Computed values

hydroxylated α-cristobalite SiO2(101) (4.9 OH/nm², single silanols), etch step (*O)3Si(CH3) + H2O(g) → (*O)3Si(OH) + CH4(g) (H2O replacing CH3), 1.63 nm² cell | r²SCAN+rVV10 | Si-O distance at the transition state (a bond that the reaction forms): 1.84 Å | C-H distance at the transition state (a bond that the reaction forms): 1.44 Å | scissile O–H bond length in the transition structure: 1.15 angstrom | scissile Si–C bond length in the transition structure: 2.16 angstrom | ν_imag(TS) (lower bound): 1200 cm^-1